Computed values

compound & symmetry & system & theory & result \\
\hline
half-Heusler MgPtSb & F-43m & - & r2SCAN+rVV10 & minimum plasma frequency over polarization directions 6.32 eV; fraction of incident solar radiation absorbed by a flat surface 39 %; intermediate principal plasma energy normalized to the largest 1 \\
Ta3Mo2Rh3Si4 & Pm & - & r²SCAN & mass density 10.95 g/cm3; energy above the convex hull of competing phases 88 meV atom⁻¹; cohesive energy (E$_{coh}$) 6.52 eV per atom; density of states at the Fermi energy 0.37 per eV per atom \\
K$_{2}$(HTeO$_{3}$)$_{2}$·H$_{2}$O & P2$_{1}$, monoclinic & - & r²SCAN & calculated smallest direct gap 3.73 eV \\
Cl$_{2}$F$_{2}$GeSn & P2$_{1}$, monoclinic & - & r2SCAN+rVV10 & E$_{f}$ -1.72 eV per atom \\
CuSiSr & P6$_{3}$/mmc, hexagonal & - & PBEsol & phonon contribution to the resistivity at T = 300 K along the best-conducting axis 16.05 μΩ cm; ρ$_{max}$/ρ$_{min}$ over crystal directions 20.40; electron-phonon resistivity at 77 K in the Ziman approximation 3.59 μΩ cm; phonon-limited temperature coefficient of resistivity α (300 K) 0.37 % per K; Drude relaxation time at 300 K 8.9 fs; PBEsol plasma energy 4.84 eV \\
α-germanium selenide & Pnma, orthorhombic & - & r2SCAN+rVV10 & static relative permittivity 22.8 \\
Co$_{2}$Ir & Pnma, orthorhombic & - & PBE & mass density 14.11 g/cm3; energy above the convex hull of competing phases 18 meV atom⁻¹; cohesive energy (E$_{coh}$) 5.77 eV per atom; density of states at the Fermi energy 1.33 per eV per atom \\
B$_{8}$BaO$_{6}$ & C2/m, monoclinic & - & r²SCAN & total magnetic moment per atom 0.00 Bohr magnetons per atom \\
Be$_{2}$N$_{2}$Zr & P6$_{3}$/mmc, hexagonal & - & r2SCAN+rVV10 & total magnetic moment per atom 0.00 Bohr magnetons per atom \\
As$_{2}$CaFeZn & P2$_{1}$/c, monoclinic & - & r²SCAN & largest atom-resolved magnetic moment 3.15 μ_B; net magnetization 0.00 T; lowest energy among non-FM spin configurations, referenced to FM -101 meV per magnetic atom \\
BaGeHSn & P4/nmm, tetragonal & - & r2SCAN+rVV10, for the best-conducting or the mean polarisation & energy ħω_pl of the lowest plasma resonance (highest-conductivity or mean polarisation) 11.42 eV \\
AgAuSr$_{2}$ & Amm2, orthorhombic & - & PBEsol & ω$_{ln}$ 8.6 meV; λ⟨ω²⟩ 23 meV² \\
BaNbO$_{6}$Ta & Pmc2$_{1}$, orthorhombic & - & PBEsol, quasi-harmonic to first order & mean linear thermal expansivity at 300 K calculated with the PBEsol functional 7.5 ×10⁻⁶ K⁻¹; average α$_{L}$ (PBEsol, 300–1000 K) 8.5 ×10⁻⁶ K⁻¹; Grüneisen γ (PBEsol, 300 K) 1.09; PBEsol temperature derivative of pressure at constant volume at 300 K 2.58 MPa/K \\
YSbSe & P4/nmm & - & r²SCAN & V/N 25.4 Å³ per atom \\
ordered Cs$_{0.5}$Rb$_{0.5}$Au & Fm-3m, cubic & - & r²SCAN & total magnetic moment per atom 0.00 Bohr magnetons per atom \\
AgInTe & Pnma, orthorhombic & - & r²SCAN & E$_{f}$ -0.15 eV per atom \\
Li2CuB & P-3m1 & - & r2SCAN+rVV10 & E$_{f}$ 0.05 eV per atom \\
germanium dibromide & Pbcn, orthorhombic & - & optB86b-vdW & total magnetic moment per atom 0.00 Bohr magnetons per atom \\
ordered GeTe$_{0.5}$Se$_{0.5}$ & P6$_{3}$mc, hexagonal & temperature: 600, bands: hse06, carriers: holes, doping: 19 & phonons at Γ and the response to a field (r2SCAN+rVV10) & relative permittivity ε$_{r}$ (static, AMSET input) 27.1; effective polar phonon energy 23 meV \\
potassium cyanate & R3m, rhombohedral & - & B3LYP & calculated smallest direct gap 6.22 eV; mass density 1.63 g/cm3 \\
tetragonal yttrium disilicide & - & - & PBEsol & total magnetic moment per atom 0.00 Bohr magnetons per atom \\
Li3ScP2 & P-3m1 & - & HSE06 with spin-orbit coupling & E$_{inv}$ (HSE06, negative for inverted bands) 1.62 eV; SOC-included electronic gap at the HSE06 level 0.43 eV; HSE06 topological band gap 0.00 eV \\
LiCdGaF6 & P-31c & - & PBE & V/N 12.0 Å³ per atom \\
Ga2Si3O7 & Cmc21 & - & r2SCAN+rVV10 & mass density 3.40 g/cm3; energy above the convex hull of competing phases 147 meV atom⁻¹; cohesive energy (E$_{coh}$) 5.81 eV per atom \\